{"formula": "amorphous HfO2 with 6.7 OH per nm²", "case": "reaction C5H9O2* + H2O → tBuCOOH + OH* at a full inhibitor layer of pivalic acid (bound by tBuCOOH + OH* → C5H9O2* + H2O; 3.3 per nm²), 1.19 nm² cell, gas at 10 Pa", "xc": "transition-state theory on HSE06-D3(BJ)//r2SCAN+rVV10", "remark": "r2SCAN+rVV10 missed its lab check on layers' densities and losses; a higher saddle may lie on the way; includes a rearrangement of the surface; one patch of a glass that a learned potential made", "Arrhenius activation energy of the reaction from the adsorbed state (250 °C) [eV]": 0.97, "log10 of the rate constant of the reaction from the adsorbed state in s⁻¹ (250 °C)": 3.2}
{"formula": "bare TiN(100)", "case": "reaction Hf(MeCp)2Me2 → Hf(MeCp)Me2* + MeCp* (Hf(MeCp)2Me2 = dimethylbis(methylcyclopentadienyl)hafnium), 1.78 nm² cell, gas at 10 Pa", "xc": "transition-state theory on rev-vdW-DF2//r2SCAN+rVV10", "remark": "this method missed its lab check on sticking probabilities; the product can fall back, so it assumes a further step that takes 1 s; with estimated vibrations", "log10 of the net rate per site in s⁻¹, ignoring competing reactions (150 °C)": -8.5, "log10 of the net rate per site in s⁻¹, ignoring competing reactions (250 °C)": -9.8, "log10 of the net rate per site in s⁻¹, ignoring competing reactions (350 °C)": -10.7, "log10 of the net rate per site in s⁻¹, ignoring competing reactions (450 °C)": -11.4}